Calculated properties

KScSeTe (R3m), (112̄0)-oriented surface, 6.1-Å-thick slab by AM05 => E_vac − E_VBM 3.97 eV
AgSbS (Pnma), (100) surface, 18.5 Å film by DFT (PBEsol) (remark: doubtful: the gap is so narrow that the bands may be crossed or inverted) => calculated band gap Eg 0.11 eV